First-principles data

- hexagonal TiB₂, strained +3.38% in shear between [0001] and [1-100]: PBE (remark: without LO-TO splitting) highest Γ-point phonon frequency 884 cm-1
- CoNiGe₄ in R-3m, rhombohedral, at the lattice parameters of CoNiSi₄: LDA D(E) averaged from about 0.2 eV below to about 0.2 eV above EF 0.198 states/eV per atom
- TaCo₂Ag in Fm-3m, cubic: PET-OMat-S (machine-learned potential) wavenumber of the lowest-lying optical phonon at the Brillouin zone centre (negative if imaginary) 150.4 cm-1
- Ge₃Si in P3m1, trigonal, biaxial ε∥ = +2.4%, (0001) plane: PBE theoretical bandgap energy 0.00 eV
- CaCu₅ in P6/mmm, hexagonal, biaxial ε∥ = +0.5%, (0001) plane: r2SCAN D(E) averaged from about 0.2 eV below to about 0.2 eV above EF 0.399 states/eV per atom, mean in-plane stress σ∥ (positive = tensile) 0.558 GPa
- La₂ScAlO₆ in P4/mmm, tetragonal, at 6 GPa: HSEsol theoretical bandgap energy 4.29 eV
- AsSb₃Se₂Te₄ in R3m, rhombohedral: PBE+D3(BJ) volumetric mass density 6.492 g/cm3, average nearest-neighbor distance ⟨dNN⟩ 2.912 Å, unit-cell parameter a 4.138 Å, cell parameter along the c axis 57.36 Å, average As-site bond length (3 nearest neighbors) 2.721 Å
- Cd4SSeTe2 in Pm, +1.5% biaxial strain in the (001) plane: Stillinger-Weber (force field) (remark: without LO-TO splitting) highest Γ-point phonon frequency 336 cm-1
- Ta₂MoCo₉ in R-3m, rhombohedral, ε_[0001] = -0.8%, uniaxial: EAM (force field) average volume per atom 12.2 Å³/atom
- WMoSeTe3 in P3m1, -2.25% biaxial strain in the (0001) plane, other dimensions held: GLLB-SC theoretical bandgap energy 0.92 eV
- hexagonal NbB₂: PBEsol Debye temperature (elastic) 892.2 K; vs experiment: Debye temperature 617 K (calorimetric, low temperature, acoustic modes only convention, low-temperature heat capacity)
- Cs₂FBr in P4/mmm, tetragonal: revPBE electron effective mass 0.40 m0
- Pb₂ZrTiO₆ in P4/mmm, tetragonal: PBE formation enthalpy -2.33 eV/atom
- PbSnO₂ in R3m, rhombohedral, biaxial ε∥ = +3%, (0001) plane: HSE06@PBE theoretical minimum direct band gap 2.053 eV
- YScInN₃ in Imm2, orthorhombic, strained +5.4% in shear between [001] and [100]: LDA electron effective mass 0.39 m0
- YTeCl in P6₃mc, hexagonal: PBE+D3(BJ) bulk elastic modulus 21 GPa
- AuIn₂Sb₂ in C2/c, monoclinic: PBE theoretical bandgap energy 0.00 eV
- Sr₅ScMn₂O₁₀ in I4/mmm, tetragonal: PBE+U net magnetic moment μ 0.39 μ_B/atom
- MoFe₂Al in I4/mmm, tetragonal, biaxial ε∥ = -4.5%, (001) plane: PBE max. atomic spin moment ms 0.000 Bohr magnetons, strain energy 43.67 meV/atom, mean in-plane stress σ∥ (positive = tensile) -2.202 GPa
- YSc₂In₂N₅ in R3m, rhombohedral: PBEsol directionally averaged hole effective mass (harmonic mean) 0.406 m0
- SnGeO₄ in P2/c, monoclinic: PBE unit-cell parameter a 4.617 Å, cell parameter along the b axis 5.600 Å, cell parameter along the c axis 5.063 Å, volumetric mass density 6.484 g/cm3, average nearest-neighbor distance ⟨dNN⟩ 1.932 Å, ∠(a, c) of the conventional cell 92.61 degrees
- LaPbAlNbO₆ in F-43m, cubic, biaxial ε∥ = -1%, (111) plane: r2SCAN unit-cell parameter a 7.831 Å, volumetric mass density 7.775 g/cm3, average nearest-neighbor distance ⟨dNN⟩ 2.073 Å, shortest Nb–neighbor distance in the first coordination shell 2.013 Å, maximum first-shell Nb–neighbour separation r_max 2.028 Å, εzz (z normal to the (111) plane) 1.314 %
- CoNiC₂O₆ in R-3, rhombohedral: PBE average volume per atom 9.4 Å³/atom
- MgZnO₂ in Pmc2₁, orthorhombic, ε_[100] = +0.8%, uniaxial: PBEsol electron effective mass 0.27 m0